Calculations on a 2D sheet of monoclinic Sn4PtS10 (C2/m) (N = 2 layers) with r2SCAN+D3(BJ) yield an electron affinity of 4.86 eV. Calculations on a (100)-oriented tetragonal PuOBr surface (P4/nmm) (10.1 Å thin film) with PBEsol+U (remark: doubtful: the run may have ended in a false, metastable or unconverged electronic or spin state) yield an electron affinity of 3.39 eV. Calculations on a (11-20)-oriented trigonal MnSb2O6 surface (P-31m) (7.8 Å thin film) with hybrid DFT (HSE06) yield an electron affinity of 5.66 eV. Calculations on a (010)-oriented monoclinic MgPb2SnSe4 surface (C2/m) (4.2 Å thin film) with HSE12 yield an electron affinity of 2.77 eV. Calculations on a sheet of CuB2C8N8 with HSE12 yield an electron affinity of 5.44 eV. Calculations on the (100) surface of Ag2GeS2Se (Cmc21) (17.7 Å film) with N12 yield an electron affinity of 4.40 eV. Calculations on a 2D sheet of monoclinic HfZrS3Te (Pm) (N = 2 layers) with HSE06+D3 yield an electron affinity of 4.86 eV. With DFT (r2SCAN), we obtain for a (11-20)-oriented rhombohedral Ga2NAs surface (R3m) (5.4 Å thin film) an electron affinity of 4.52 eV.